crystal & space group & method & formation energy [eV per atom] \\
\hline
C13H10Ag3As2NO5 & P-1, no. 2 & r2SCAN+rVV10 & -0.2 \\
SrLa4Se5 & C2/m, no. 12 & r2SCAN+rVV10 & -2.3 \\
WGe2 & Pnma, no. 62 & r2SCAN meta-GGA & 0.1 \\
Tl3Pu2VSe6 & C2/m & r2SCAN+rVV10 & -1.2 \\
BaPdGe & P2_13, no. 198 & r2SCAN meta-GGA & -0.8 \\
Nb4SnGeC2 & P-6m2 & r2SCAN meta-GGA & -0.5 \\
Ti2Co4Al3 & P-3m1, no. 164 & r2SCAN meta-GGA & -0.5 \\
Li3Zn(CO3)(PO4) & P2_1, no. 4 & r2SCAN meta-GGA & -2.2 \\